Simulation summary

According to r2SCAN, AgInGeSe2S2 [C2, no. 5] has a magnetic moment per atom of 0.00 Bohr magnetons per atom.
According to r2SCAN, ScIrH6 [R-3m, no. 166] has a magnetic moment per atom of 0.00 Bohr magnetons per atom.